Calculated properties

1. clean AlAs(110), reaction As4(g) → As4* (adsorption of a growth species), 1.36 nm² cell: r2SCAN+rVV10 (remark: its k-points omit Γ, so the gap may be too wide) E_HOMO of the slab before adsorption, referenced to the vacuum level -5.81 eV, bottom of the unoccupied states of the slab before adsorption, relative to the vacuum level -3.96 eV, E_HOMO − E_vac of the slab with the molecule adsorbed -5.29 eV, lowest unoccupied level of the slab with the molecule adsorbed, relative to vacuum -3.51 eV
2. 6-cation-layer unsupported (101) slab of anatase TiO2 (space group I41/amd), bare 2×1 supercell of 39 Å² with 1 Ge substituting for Ti, dopants at mid-film: PBEsol on r2SCAN+rVV10 geometries (remark: not checked against measurements) solution energy (taking up rutile GeO2 and giving off rutile TiO2) 0.327 eV per Ge, absolute difference in vacuum-level step between the doped and undoped films 0.02 eV
3. hexagonal Ta2AlC (space group P6_3/mmc, no. 194), N bound to the C vacancy: DFT-r2SCAN (remark: not checked against measurements) common logarithm of the vacancy content per matrix atom that puts half of the N in N–vacancy complexes at 100 °C -14.0, common logarithm of the vacancy content per matrix atom that puts half of the N in N–vacancy complexes at 400 °C -8.1, common logarithm of the vacancy content per matrix atom that puts half of the N in N–vacancy complexes at 800 °C -5.3
4. gaseous FNO2, name: nitryl fluoride: G0W0@ωB97X-D3(BJ)//ωB97X-D3(BJ) (remark: not checked against measurements) ionisation energy of occupied level 7, counted from the highest, degenerate levels grouped 20.8 eV, ionisation energy of occupied level 8, counted from the highest, degenerate levels grouped 20.9 eV, ionisation energy of occupied level 9, counted from the highest, degenerate levels grouped 23.5 eV, ionisation energy of occupied level 10, counted from the highest, degenerate levels grouped 35.5 eV, ionisation energy of occupied level 11, counted from the highest, degenerate levels grouped 37.8 eV